{"compound": "bare GaAs(110)", "system": "reaction SiH3(NiPr2) → SiH3* + NiPr2* (dissociative adsorption), 1.35 nm² cell", "method": "r2SCAN+rVV10", "zero-point energy correction to the activation energy from the adsorbed state [eV]": -0.03, "ΔZPE of the transition state relative to the separated reactants [eV]": -0.02, "ΔZPE_ads before reaction [eV]": 0.01, "ZPE correction to the reaction energy, separated reactants → product [eV]": -0.04}
{"compound": "Al₄Sb₃As", "space_group": "P-43m", "system": "K at an interstitial site, ordered compound, μ_i set to the pure elements", "method": "r2SCAN+rVV10 with HSE06 band edges", "remark": "a lower state may be missing; not checked against measurements", "formation energy ΔE_f with the Fermi level at the center of the bandgap [eV]": 1.10, "ground-state defect charge for E_F − E_V = E_g/2 [e]": 1}
{"compound": "amorphous In-Ga-Zn oxide (In:Ga:Zn = 5:1:3)", "system": "In atom (bonded to 6 O; to 5 O without the defect; 3.19 Å from the defect) at an O vacancy holding one H (charge -1; as H on metal; the missing O was bonded to 2 In and 2 Zn; nearest metals In at 1.6 Å, In at 2.0 Å, Zn at 2.1 Å, Zn at 3.2 Å and Zn at 3.5 Å)", "method": "HSE06 on r2SCAN geometries", "remark": "such values missed their lab check, which had only other elements; a learned potential made the glass; metals trap two of the electrons, and in HSE06 such forms are almost never as stable as charge +1", "QCC C_Q for In-115 [MHz]": -224}
{"compound": "H interstitial adjacent to the In-terminated InP(001)/HfO₂ interface", "system": "4.3 Å into the amorphous HfO2 from interface 1, the upper cation-terminated (001) face of InP against HfO2, bonded to 1 O at charge +1, bonded to 3 Hf at charge -1, Fermi level at the VBM of InP, against H2 molecules", "method": "HSE06 hybrid DFT", "remark": "one site in one model; its depth differs with its charge; not checked against measurements", "defect formation energy E_f for q = -1 [eV]": 2.46}
{"compound": "Li/B co-doped rocksalt ZnO with 8.33% Li and 8.33% B on the cation sites", "system": "fully relaxed Zn₄₀Li₄B₄O₄₈ supercell, one special quasi-random structure", "method": "DFT (PBEsol)", "remark": "the same calculation in r2SCAN+rVV10 missed its lab check", "ΔE vs. wurtzite (B4) [meV per formula unit]": 191.7}
{"compound": "4H-silicon carbide", "system": "O at an interstitial site complexed with B substituting for Si, 4H polytype, charge 0, C1 but nearly Cs symmetry, local vibrational mode: the highest of 3, shared by the defect's O and B", "method": "RPBE at r2SCAN's lattice", "vibrational frequency in the harmonic approximation [1/cm]": 1189}
{"compound": "α-cristobalite SiO2(101) with 4.9 single silanols per nm²", "system": "band of the Si-O stretch of O bonded to Hf and Si (mixed with the Hf-O stretch of O bonded to Hf and Si; one mode per cell) at the reacting site before the step O-HfI3* + H2S → O-HfI2(SH)* + HI (earlier: HfI4 binds at O-H and loses I as HI), 1.6 nm² cell", "method": "rev-vdW-DF2", "remark": "such values missed their lab check in r2SCAN+rVV10", "vibrational frequency in the harmonic approximation [1/cm]": 988}
{"compound": "HZO", "space_group": "Pc", "system": "Y substituting for Zr complexed with Ga substituting for Hf, polar orthorhombic phase, Hf and Zr in alternate (001) planes, charge -1, spin 1/2, about C1 symmetry, nucleus: Y with 8 O at 2.13 to 3.05 Å, part of the defect, 2.42 Å from the atom with the most spin", "method": "r2SCAN on HSE06 geometries", "remark": "this charge is never the stable one; the isotropic part lacks core polarization", "⁸⁹Y isotropic hyperfine coupling constant [MHz]": 1.34, "axial component b of the ⁸⁹Y hyperfine tensor (where A∥ = a + 2b) [MHz]": -0.49}
{"compound": "a-InGaZnO (In:Ga:Zn = 1:3:2)", "system": "O atom (bonded to 2 Ga and 1 Zn; 3.43 Å from the defect) at an O vacancy holding one H (charge +1; as H on metal; the missing O was bonded to 2 In and 1 Ga; nearest metals In at 1.9 Å, In at 2.1 Å, Ga at 2.8 Å, Zn at 3.3 Å and Ga at 3.4 Å)", "method": "HSE06 on r2SCAN geometries", "remark": "such values missed their lab check; a learned potential made the glass", "¹⁷O quadrupolar coupling constant C_Q [MHz]": 5.71}
{"compound": "otherwise H-passivated C(111) diamond surface", "system": "reaction B(CH3)3(g) → B(CH3)2* + CH3* (dissociative adsorption) at two neighbouring top atoms (bare C and bare C), surface cell area 0.88 nm²", "method": "r2SCAN+rVV10", "remark": "this method missed its lab check on barriers; a spin crossing wasn't calculated; a structure isn't fully relaxed; its electronic state is in doubt", "energy of the transition state above the separated reactants [eV]": 0.02}
{"compound": "hexagonal lanthanum oxide", "system": "O-site vacancy complexed with Ge substituting for La, charge 0, spin 1/2, on the O site with 4 La at a mean 2.39 Å, about Cs symmetry, nucleus: Ge with 2 O at 1.91 Å, part of the defect and with the most spin", "method": "DD-PBE0 on HSE06 geometries", "remark": "this charge is never the stable one; the isotropic part lacks core polarization", "isotropic component of the germanium-73 hyperfine tensor [MHz]": 0.64, "uniaxial part (A∥ − A_iso)/2 of the Ge-73 hyperfine tensor [MHz]": -24.3}
{"compound": "PtSSe-on-GaS bilayer, AbbA BaC stacked, with the PtSSe layer ordered S-Pt-Se upward", "system": "site letters run upward, cations lowercase and anions uppercase, layers constrained to equal in-plane lattice constants", "method": "HSE06 on r2SCAN+rVV10 geometries", "remark": "not checked against measurements", "calculated band gap [eV]": 1.9}
{"compound": "wurtzite GaN", "space_group": "P63mc", "system": "interstitial Mo, charge +3, spin 3/2, about Cs symmetry, nucleus: N with 4 Ga at 2.02 to 2.07 Å and 1 Mo at 2.19 Å, 2.19 Å from the atom with the most spin, mean of 2 alike", "method": "HSE06 hybrid DFT", "principal component of A(¹⁴N) with the smallest absolute value [MHz]": -0.16, "nitrogen-14 hyperfine interaction tensor eigenvalue with the middle absolute value [MHz]": 2.02, "principal ¹⁴N hyperfine coupling constant of largest magnitude [MHz]": 3.10, "core polarisation term of the ¹⁴N isotropic HFCC [MHz]": -1.46}
{"compound": "Mg- and W-codoped o-HfO₂ (Pca2₁), Mg at 6.25% and W at 6.25% of the cation sublattice", "system": "fully relaxed Hf₂₈Mg₂W₂O₆₄ supercell, one special quasi-random structure", "method": "DFT-LDA", "remark": "not checked against measurements", "direction-averaged optical permittivity": 5.27}
{"compound": "reaction Ru(cyclo[CH2CHCHCHCHCH])(cymene)* → Ru(cymene)* + cyclo[CH2CHCHCHCHCH]* on Ru(10-11)", "system": "cymene: p-cymene", "method": "harmonic transition-state theory on optB88-vdW//rev-vdW-DF2", "remark": "the same calculation in rev-vdW-DF2 missed its lab check on barriers; an adsorbate's ring lies on the surface, and has nearly left its metal; only an estimate, as no saddle converged", "log10 of the forward rate constant in s⁻¹ at 200 °C": 12.1, "log10 of the forward rate constant in s⁻¹ at 300 °C": 12.3, "log10 of the forward rate constant in s⁻¹ at 400 °C": 12.4}
{"compound": "clean GaP(110)", "system": "neutral Bi atom on P's site, 1.25 nm² cell", "method": "rev-vdW-DF2//r2SCAN+rVV10", "remark": "r2SCAN+rVV10 missed its lab check", "energy change on moving the atom from the sixth layer to the top layer [eV]": -1.41, "energy change on moving the atom from the sixth layer to the second layer [eV]": -0.27, "E_seg(6→3), negative = favourable [eV]": -0.19, "segregation energy from the sixth to the fourth atomic layer, negative if favourable [eV]": -0.05}
{"compound": "β-Si₃N₄(0001) terminated with 6.0 NH₂ and 6.0 NH groups per nm²", "system": "reaction N-Ta(NMe2)4* + NH3 + NH3 → N-Ta(NH2)(NMe2)3* + HNMe2 + NH3 (co-reactant's ligand exchange; following N-H* + Ta(NMe2)5 → N-Ta(NMe2)4* + HNMe2; the grafted Ta is bonded to one NH of the surface), 1.50 nm² surface cell", "method": "r2SCAN+rVV10", "difference in surface-normal dipole per cell, reacted surface without any gaseous product minus the step's starting surface (positive towards the vacuum) [e Å]": 0.02}
{"compound": "bromine-doped 2H-MoTe₂ (P63/mmc) at a doping level of 5.4×10²⁰ atoms/cm³ (2.08% Te-site substitution)", "system": "bulk, supercell with neutral dopants, fixed undoped r2SCAN+rVV10 lattice, Wyckoff site symmetry m, spin-orbit coupling omitted", "method": "TASK on r2SCAN+rVV10 geometries", "remark": "not checked against measurements; another form is close in energy, and other methods may prefer it", "E_K − E_c in the undoped host [eV]": 0.027, "shift on doping of the K conduction valley relative to the conduction band minimum [eV]": 0.001, "energy depth of the K valence valley under the valence band edge, undoped host [eV]": 0.038, "doped-minus-undoped depth of the valence valley at K below the valence band edge [eV]": -0.013}
{"compound": "β-phase ZrF₄(100)", "system": "reaction Zr* + 4 F* + Hacnac(g) → Zr vacancy + ZrF3(acnac)(g) + HF(g) (acnac = 4-iminopent-2-en-2-olate) at a top Zr atom (originally bonded to 6 F), surface unit cell of 1.54 nm²", "method": "RPBE//r2SCAN+rVV10", "remark": "r2SCAN+rVV10 missed its lab check on which materials etch", "overall reaction energy per atom removed [eV]": 0.84}
{"compound": "m-zirconia", "system": "Ga substituting for Zr complexed with C substituting for O, charge +2, spin 1/2, on the O site with 3 Zr at a mean 2.09 Å, about C1 symmetry, nucleus: Zr with 7 O at 2.05 to 2.30 Å, 3.47 Å from the atom with the most spin", "method": "PBEsol on HSE06 geometries", "quadrupole interaction constant eQV_zz/h for zirconium-91 [MHz]": -43.7, "integrated spin magnetization in the atom's Voronoi volume [electrons]": 0.014}
{"compound": "gallium zinc oxide (amorphous, 5 Ga per 1 Zn)", "system": "Zn atom (bonded to 5 O; to 4 O without the defect; 2.55 Å from the defect) at interstitial H (charge +1; as a hydroxyl; nearest metals Ga at 2.4 Å, Zn at 2.5 Å, Zn at 2.5 Å, Ga at 2.6 Å and Ga at 2.8 Å)", "method": "HSE06 on r2SCAN geometries", "remark": "such values missed their lab check; a learned potential made the glass", "C_Q(⁶⁷Zn) [MHz]": -26.4}
{"compound": "the aqueous reaction H2O + SiH2(OH)(GeH3) → SiH(OH)2(GeH3) + H2", "system": "undissociated molecules at 1 mol/L in pure water, no explicit solvent", "method": "DLPNO-CCSD(T)/CBS//B3LYP-D4 plus ωB97M-V/SMD solvation", "remark": "checked against only a few measurements", "reaction free energy at 25 °C [kJ mol⁻¹]": -78.9}
{"compound": "reaction Rh(EtCp)(chd)* → Rh(cyclo[C(CHCH3)CHCHCHCH])(chd)* + H* on Rh(111) precovered with 7.6 O per nm²", "system": "1.57 nm² cell, chd: 1,3-cyclohexadiene", "method": "RPBE//rev-vdW-DF2", "remark": "the layer rearranges into a lower form than its reference; includes a transfer of charge that depends on the cell, and is probably overstated; the layer has a lower arrangement that the search missed; the barrier may be too high, as the path starts above the reactants' lowest state; counts from the reactant's rearranged layer; the top may be too high, as its layer is in a higher form than the reactant's; the search may have missed a lower arrangement of the layer", "transition-state energy relative to the adsorbed reactant [eV]": 2.09}
{"compound": "periodic (111) heterostructure of alternating BaTiO₃ and BaZrO₃ perovskite layers", "system": "alternating 1 and 1 cation planes, zero stress", "method": "DFT-LDA", "remark": "not checked against measurements", "energy of formation from the perovskites, 0.5 BaTiO₃ + 0.5 BaZrO₃ [meV per formula unit]": -11.6}